Simulation summary

Q: What does transition-state theory on optB88-vdW//r2SCAN+rVV10 give for bis(cyclopentadienyl)dimethylhafnium adsorbed on a full inhibitor layer of butylphosphonic acid (bound by BuPO3H2 + OH* → PC4H10O3* + H2O; 3.4 per nm²), less one molecule per cell, on amorphous SiO2 surface with an OH density of 4.1 nm⁻² (1.45 nm² surface unit cell) (remark: not checked against measurements; one patch of a glass that a learned potential made; the slab has a lower form; with estimated vibrations)?
A: The Arrhenius activation energy of molecular desorption (250 °C) is 1.03 eV, the log10 of the rate constant of molecular desorption in s⁻¹ (150 °C) is 5.5, the log10 of the rate constant of molecular desorption in s⁻¹ (250 °C) is 7.9 and the log10 of the rate constant of molecular desorption in s⁻¹ (350 °C) is 9.5.